Calculated properties

Task: estimate the r2SCAN+rVV10 result for rhombohedral Mn₂Se₃ [R-3m, No. 166].
Answer: ⟨V_Bader⟩(Mn) 11.3 Å³ and ⟨V_Bader⟩(Se) 27.1 Å³

Q: What does DFT (r2SCAN) give for orthorhombic Ag(AsF₆)F [Imma, No. 74]?
A: The ⟨V_Bader⟩(Ag) is 15.3 Å³, the ⟨V_Bader⟩(As) is 5.1 Å³ and the ⟨V_Bader⟩(F) is 15.0 Å³.

Task: estimate the DFT (r2SCAN) result for monoclinic Sc₂Ti₄Al₃C₃ [C2/c, No. 15].
Answer: ⟨V_Bader⟩(Sc) 11.3 Å³, ⟨V_Bader⟩(Ti) 10.1 Å³, ⟨V_Bader⟩(Al) 23.7 Å³ and ⟨V_Bader⟩(C) 14.3 Å³

Q: What does DFT (r2SCAN) give for tetragonal Cu₂NbGe [P4/mmm, No. 123]?
A: The ⟨V_Bader⟩(Cu) is 12.9 Å³, the ⟨V_Bader⟩(Nb) is 13.9 Å³ and the ⟨V_Bader⟩(Ge) is 16.4 Å³.